Simulation summary

Task: estimate the SCAN result for Hg2BeTe3 in Cmc21.
Answer: magnetic moment 0.00 μB per atom